perovskite CaTiO<sub>3</sub> [Pnma], (100) facet, top layer 2 O, then Ca, from the bulk band edges / DFT-r2SCAN / conduction band minimum below the vacuum level: 4.0 eV
In<sub>2</sub>IrO<sub>6</sub> [P4<sub>2</sub>/mnm], (100) facet, top layer O, then 2 O, from the bulk band edges / DFT-r2SCAN / conduction band minimum below the vacuum level: 6.9 eV
Ga<sub>2</sub>GeTe [I-42d], (101) facet, top layer a half-occupied layer of Te, then Ga, from the bulk band edges / r2SCAN+rVV10 / conduction band minimum below the vacuum level: 4.3 eV
Ag<sub>3</sub>Sn<sub>2</sub>Ge<sub>3</sub>P<sub>6</sub> [I-43m], (100) facet, top layer a half-occupied layer of Ge, then 2 Sn, from the bulk band edges / DFT-r2SCAN / conduction band minimum below the vacuum level: 4.3 eV
rhombohedral LaAlO<sub>3</sub>, (10-11) facet, top layer a half-occupied layer of LaO, then O, from the bulk band edges / DFT-HSE06 / conduction band minimum below the vacuum level: 1.5 eV
FeAl<sub>2</sub>O<sub>4</sub> [I4<sub>1</sub>/amd], (001) facet, top layer a half-occupied layer of Fe, then 2 O, from the bulk band edges / r2SCAN+U / conduction band minimum below the vacuum level: 1.5 eV
Ni<sub>3</sub>Mo<sub>2</sub>O<sub>8</sub>(SeO<sub>3</sub>) [P-1], (001) facet, top layer O, then 2 O, from the bulk band edges / DFT-HSE06 / conduction band minimum below the vacuum level: 4.4 eV
MnGa2F6 [C2/c], (110) surface, ending in F over Ga and F, from the bulk band edges / r2SCAN+U / conduction band minimum below the vacuum level: 3.7 eV
LaNiSb [F-43m], (111) surface, ending in La over Ni, from the bulk band edges / DFT-r2SCAN / conduction band minimum below the vacuum level: 2.0 eV
Ba3Al2As4 [Pnma], (011) surface, ending in Ba over As, from the bulk band edges / r2SCAN+rVV10 / conduction band minimum below the vacuum level: 2.4 eV
α-NaFeO2-type SrHfN2 [R-3m], (10-14) surface, ending in N over SrHf, from the bulk band edges / DFT-r2SCAN / conduction band minimum below the vacuum level: 2.3 eV
SrZnNi(PO<sub>4</sub>)<sub>2</sub> [P-1], (010) facet, top layer Zn, then O, O, O, P and O, from the bulk band edges / DFT-HSE06 / conduction band minimum below the vacuum level: 2.5 eV